{"compound": "CuNi", "space_group": "C2/m", "method": "r2SCAN", "volume dependence of the magnetic moment, ∂ln m/∂ln V": 2.10, "bulk modulus under hydrostatic loading [GPa]": 190}
{"compound": "IrRuMg4La2", "space_group": "Amm2", "method": "r2SCAN", "mean Bader charge on lanthanum atoms [e]": 1.13, "mean Bader charge on magnesium atoms [e]": 1.09, "mean Bader charge on ruthenium atoms [e]": -3.19, "mean Bader charge on iridium atoms [e]": -3.44}